first transition state in the aqueous cleavage of the In-O bond of In(OH)2(H2O)-OSi(OH)3 (a cluster model of a silicate of In) by HF with H3O⁺, 3 further explicit waters, etchant at 1 mol/L, its parts already together, a path on which the metal first binds the new group; at this point: In-F forms
functional: B3LYP-D4/C-PCM
indium–oxygen separation along the bond to the leaving group: 2.058 angstrom
magnitude of the unstable-mode frequency: 98 cm-1
interatomic distance r(In-F) for the developing bond: 2.603 angstrom
angle between the incoming and leaving groups at the reaction center: 87 deg